DFT results

HSE predicts that Ga4Al2O9 in No. 12 (carriers: electrons) has a HSE06 conduction-band effective mass in the light-mass direction of 0.31 mₑ, an effective mass m* of electrons along the axis of largest mass from the HSE06 hybrid functional of 0.50 mₑ, an assured electron density-of-states effective mass (HSE06) of 0.36 mₑ, a HSE06 conduction-band complexity factor of 1, an assured Fermi surface complexity factor for electrons from HSE06 of 1 and a min[E_CB2(k) − E_CB1(k)] for k near the CBM (HSE06) of 0.75 eV.
HSE predicts that CaScAl3O7 in No. 2 (carriers: electrons) has a HSE06 conduction-band effective mass in the light-mass direction of 0.46 mₑ, an effective mass m* of electrons along the axis of largest mass from the HSE06 hybrid functional of 0.53 mₑ, an assured electron density-of-states effective mass (HSE06) of 0.48 mₑ, a HSE06 conduction-band complexity factor of 1, an assured Fermi surface complexity factor for electrons from HSE06 of 1 and a min[E_CB2(k) − E_CB1(k)] for k near the CBM (HSE06) of 1.16 eV.
HSE predicts that celestine (SrSO4) in Pnma (carriers: electrons) has a HSE06 conduction-band effective mass in the light-mass direction of 0.47 mₑ, an effective mass m* of electrons along the axis of largest mass from the HSE06 hybrid functional of 0.51 mₑ, an assured electron density-of-states effective mass (HSE06) of 0.48 mₑ, a HSE06 conduction-band complexity factor of 1, an assured Fermi surface complexity factor for electrons from HSE06 of 1 and a min[E_CB2(k) − E_CB1(k)] for k near the CBM (HSE06) of 0.98 eV.
HSE gives GeTeO5 in No. 14 (carriers: electrons) a HSE06 conduction-band effective mass in the light-mass direction of 0.27 mₑ, an effective mass m* of electrons along the axis of largest mass from the HSE06 hybrid functional of 0.35 mₑ, an assured electron density-of-states effective mass (HSE06) of 0.30 mₑ, a HSE06 conduction-band complexity factor of 1, an assured Fermi surface complexity factor for electrons from HSE06 of 1 and a min[E_CB2(k) − E_CB1(k)] for k near the CBM (HSE06) of 1.58 eV.
HSE gives Zn2P2O7 in No. 15 (carriers: electrons) a HSE06 conduction-band effective mass in the light-mass direction of 0.43 mₑ, an effective mass m* of electrons along the axis of largest mass from the HSE06 hybrid functional of 0.51 mₑ, an assured electron density-of-states effective mass (HSE06) of 0.45 mₑ, a HSE06 conduction-band complexity factor of 1, an assured Fermi surface complexity factor for electrons from HSE06 of 1 and a min[E_CB2(k) − E_CB1(k)] for k near the CBM (HSE06) of 2.04 eV.
HSE gives Ga2AlRhO6 in No. 11 (carriers: electrons) a HSE06 conduction-band effective mass in the light-mass direction of 0.66 mₑ, an assured electron density-of-states effective mass (HSE06) of 2.80 mₑ, a HSE06 conduction-band complexity factor of 4.6, an assured Fermi surface complexity factor for electrons from HSE06 of 4.6, a min[E_CB2(k) − E_CB1(k)] for k near the CBM (HSE06) of 0.04 eV and a smallest vertical energy difference, up to 5 eV, between the electron band and the next band near the conduction band edge in HSE06 of 0.04 eV.
HSE predicts that Sc2Ga4O9 in No. 12 (carriers: electrons) has a HSE06 conduction-band effective mass in the light-mass direction of 0.34 mₑ, an effective mass m* of electrons along the axis of largest mass from the HSE06 hybrid functional of 0.74 mₑ, an assured electron density-of-states effective mass (HSE06) of 0.41 mₑ, a HSE06 conduction-band complexity factor of 1, an assured Fermi surface complexity factor for electrons from HSE06 of 1 and a min[E_CB2(k) − E_CB1(k)] for k near the CBM (HSE06) of 0.62 eV.
HSE predicts that Sr5(AsO4)3F in No. 176 (carriers: electrons) has a HSE06 conduction-band effective mass in the light-mass direction of 0.45 mₑ, an effective mass m* of electrons along the axis of largest mass from the HSE06 hybrid functional of 0.48 mₑ, an assured electron density-of-states effective mass (HSE06) of 0.45 mₑ, a HSE06 conduction-band complexity factor of 1, an assured Fermi surface complexity factor for electrons from HSE06 of 1 and a min[E_CB2(k) − E_CB1(k)] for k near the CBM (HSE06) of 1.64 eV.